First-principles data

CaTiF6 (space group Fm-3m) / DD-r²SCANH / calculated bandgap: 11.3 eV
KLi2MnF6 (space group P-3) / r²SCAN+U / cell volume per atom: 11 Å3/atom
Mn₂SeS (space group P6̄m2) / a study of an altermagnet's splitting in HSE06 (with r²SCAN+rVV10's k-mesh correction) / mean AM spin splitting at the HSE06 level: 0.330 eV
YIr₃B₂ (space group P6/mmm) / r²SCAN / ΔEf: -0.8 eV atom⁻¹
Mn₃RhGe₄ (space group R3) / r²SCAN / cell volume per atom: 14 Å3/atom
Cs₃CdBr₅ (space group I4/mcm) / DD-r²SCANH with spin-orbit coupling / DD-r²SCANH direct–fundamental gap difference Eg,dir − Eg: 0.00 eV
BiCd2I7 (space group R-3) / HSE / calculated smallest valence-to-conduction band separation at the same k-point: 3.04 eV
Sr₂IrH₅ (space group I4mm) / GGA-PBE / density ρ: 5.48 g/cc / cohesive energy (E_coh): 3.33 eV atom⁻¹ [measured: Sr2IrH5 (fluorite-type metal lattice, Fm-3m): density = 5.46 g/cm³]
K₂AgF₄ (space group P2₁/c) / r²SCAN+rVV10 (remark: the magnetic order is undecided) / maximum local magnetic moment: 0.57 μB / net magnetization: 0.10 T / energy change from FM to the most stable non-FM ordering: 0.0 meV per magnetic atom
filled skutterudite NpFe₄P₁₂ / r²SCAN / density ρ: 5.95 g/cc / decomposition energy ΔEd (compound minus competing phases): -47 meV/atom / cohesive energy (E_coh): 4.31 eV atom⁻¹
Mg₂Ni₅CuB (space group I4/mmm) / r²SCAN / cell volume per atom: 11 Å3/atom
CoF₄ (space group Cmce) / r²SCAN / net magnetic moment μ: 0.0 μB per atom